Simulation summary

TiN(111), with a full layer of NH in the places of the next N, Hf atom (bonded to 4 I, and to 3 N of the surface) of intact adsorbed HfI4, coverage 1.08 per nm²
functional: PBEsol ΔSCF on r2SCAN+rVV10 geometries
remark: its lab check passed, but had no case like this; an idealized termination; its calibration, in a metal, may not carry over; less sure for a transition metal in a compound
core-level Hf 4f7/2 binding energy (from the Fermi level, calibrated to one measured line): 16.21 eV